At the SevenNet-0 (machine-learned potential) level, LuMoN₃ in R3c shows a formation energy per atom of -0.91 eV per atom.
According to HSE06, Zr5TaZn4 in P4/mmm (remark: doubtful: it includes the strain energy of another functional's geometry) has a formation energy per atom of -0.20 eV per atom.